Crystal & Space group & System & Theory & Result \\
\hline
Zn2Au2Li & No. 12 & - & DFT (r2SCAN) & main component Vzz of the EFG tensor at Au -8.80 ×10²¹ V/m²; asymmetry parameter of the electric field gradient at Au 0.04 \\
Zn3CoZr4 & No. 123 & - & r2SCAN + SOC & MCA constant 0.087 MJ/m³; magnetic anisotropy energy (MAE) 0.078 meV per magnetic atom \\
double perovskite ScBa2SbO6 & - & W at the Sb position (W(Sb)) & r2SCAN with HSE06 band edges & (0/+1) donor level above the valence band 3.94 eV; (0/+1) donor level below the conduction band 1.40 eV; (-1/0) acceptor level above the valence band 4.33 eV; (-1/0) acceptor level below the conduction band 1.01 eV; (-2/-1) double acceptor level above the valence band 4.71 eV; (-2/-1) double acceptor level below the conduction band 0.63 eV \\
Hg2RbCs3Cl8 & No. 164 & - & r2SCAN+rVV10 & main component Vzz of the EFG tensor at Hg -21.0 ×10²¹ V/m²; asymmetry parameter of the electric field gradient at Hg 0.00 \\
KOsP2O8 & No. 148 & - & DFT (r2SCAN) & magnitude of the Os quadrupole coupling constant 94.0 MHz; highest Os NQR frequency 47.7 MHz \\
Ga2AlCrO6 & R3 & - & r2SCAN + SOC & Cr orbital moment for magnetization along [−0.67 −0.36 1] -0.023 Bohr magnetons; Cr orbital moment for magnetization along [−0.01 1 0] -0.023 Bohr magnetons \\
Mn2AuI8 & C2/m & - & r2SCAN+U+rVV10 & magnitude of the Au quadrupole coupling constant 154 MHz; highest Au NQR frequency 77.4 MHz \\
Bi6GeSe10 & No. 166 & - & HSE06 + SOC & Seebeck coefficient along c at zero doping and T = 300 K -84 μV/K \\
In2MnCsCl5 & No. 140 & - & r2SCAN + SOC & MCA constant 0.0014 MJ/m³; magnetic anisotropy energy (MAE) 0.0023 meV per magnetic atom \\
Ge3N4 & P31c & Al on Ge's site, site 6c at 0.09 0.83 0.3, in equilibrium with the phases into which the crystal would decompose & r2SCAN with HSE06 band edges & formation energy (EF = Eg/2) 0.69 eV \\
MgZnSn2As4 & I-4 & - & r2SCAN+rVV10 & root-mean-square displacement of Mg along one axis at 0 K 0.060 Å; root-mean-square displacement of Zn along one axis at 0 K 0.050 Å; root-mean-square displacement of Sn along one axis at 0 K 0.039 Å; root-mean-square displacement of As along one axis at 0 K 0.043 Å \\
stannous iodide & No. 12 & - & HSE06 + SOC & intrinsic thermopower at 900 K -417 μV/K \\